Within r²SCAN ΔSCF on r²SCAN+rVV10 geometries, a surface Ir atom (bonded to 9 Ir, and to Si of the adsorbate; 0.1 Å above the adsorbate-free surface's top heavy atom) beside the adsorbed product of the step SiHMe3 → SiMe3* + H* on clean Ir(111) surface (surface coverage 0.98 nm⁻²) (remark: its lab check passed, but had no case like this; the product may have lower forms) is found to have an Ir 4f7/2 core-electron binding energy (CEBE) from EF on a scale anchored to one measured line of 60.33 eV, an Ir 4f7/2 core-level shift with respect to the substrate line of -0.48 eV, an Ir 4f7/2 initial-state shift vs. the substrate line of -0.64 eV and a final-state term of ΔEB(Ir 4f7/2) relative to the substrate peak of 0.16 eV.